Computed values

SrAl, film with its surfaces parallel to the (10-10) planes, thickness of about 12 Å, with substitution of the outermost Al by In | HISS+SOC | work function 2.9 eV